compound, space group, case, functional, remark, result
quartz (SiO2), "P3_221, #154", "defect pair of Sn replacing Si and F replacing O, charge 0, spin 1/2, about C1 symmetry, nucleus: Si with 4 O at 1.59 to 1.62 Å, 3.31 Å from the atom with the most spin", DD-PBE0 on HSE06 geometries, the isotropic part lacks core polarization, isotropic ²⁹Si hyperfine parameter A_iso -5.27 MHz; anisotropic ²⁹Si hyperfine constant b (A∥ = a + 2b) -1.31 MHz
baddeleyite-type HfO2, -, "Na replacing Hf, net spin 0 μB at charge -1 and 1 μB at charge -2", HISS, one charge is never the lowest (negative U); one vibration describes it poorly; from an extrapolated curve; such values missed their lab check, "Huang–Rhys factor in charge state -1, starting from the geometry of charge state -2 51"
underdense amorphous InGaZnO4 of density 5.53 g/cm³, -, "O atom (bonded to 1 In, 1 Ga and 2 Zn at 1.84 to 2.28 Å), defect-free, quenched sample 8", LAK on r²SCAN geometries, such values missed their lab check; a learned potential made the glass, ¹⁷O quadrupole coupling constant (C_Q) -2.66 MHz
hexagonal Ru, "P6_3/mmc, #194", rhodium on a ruthenium site at an I2-type (0001) stacking fault, DFT-r2SCAN, not checked against measurements, "E_seg at the site nearest the fault plane, negative for binding -0.162 eV"